With MACE-MPA-0 (machine-learned potential), we obtain for ZnSc2CSn (P4/mmm) a shear modulus (VRH average) of 58.17 GPa, a VRH Young's modulus of 141.8 GPa, an elastic stiffness coefficient c11 of 153.7 GPa, an elastic stiffness coefficient c12 of 41.51 GPa, an elastic stiffness coefficient c13 of 48.66 GPa and an elastic stiffness coefficient c33 of 173.1 GPa.